P_Ni substitutional defect at the (110) twin boundary in MnP-type NiSi, Ni substitutional site, 2.9 Å off the boundary plane, 1 solute/0.68 nm²; r2SCAN (remark: not checked against measurements); segregation energy from substitutional solution in the NiSi bulk (negative when the solute is bound) -0.61 eV